Simulation summary

We ran detailed balance with unit sticking on RPBE//rev-vdW-DF2 on cyclopentadiene adsorbed on Ru(10-11) (remark: the same calculation in rev-vdW-DF2 missed its lab check on binding energies; some starts fell apart, so it may be short-lived) and found that its common logarithm of the desorption rate coefficient k_des in s⁻¹ at 200 °C is 6.6, its common logarithm of the desorption rate coefficient k_des in s⁻¹ at 300 °C is 8.7 and its common logarithm of the desorption rate coefficient k_des in s⁻¹ at 400 °C is 10.1.

We ran r2SCAN+rVV10 on a full inhibitor layer of 1,3-dimethylimidazol-2-ylidene (bound by IMe → C5H7N2* + ½ H2) on bare Mo(110) (1.54 nm² cell, 2.6 molecules per nm²) (remark: this method missed its lab check on layers' densities and losses) and found that its mean ΔE_rxn per molecule is -2.80 eV and its ΔE for re-adding the most weakly bound molecule to the layer is -2.03 eV.